First-principles data

| Formula | Space group | Functional | Remark | Formation energy referenced to the P3m1 phases of InGaN<sub>2</sub> and InAlN<sub>2</sub> [meV per atom] |
|---|---|---|---|---|
| In<sub>3</sub>Al<sub>2</sub>GaN<sub>6</sub> | P31m, trigonal | PBE+D3(BJ) | doubtful: it includes the strain energy of another functional's geometry | -1.435 |
| In<sub>3</sub>AlGa<sub>2</sub>N<sub>6</sub> | P31m, trigonal | rSCAN | doubtful: it includes the strain energy of another functional's geometry | -1.420 |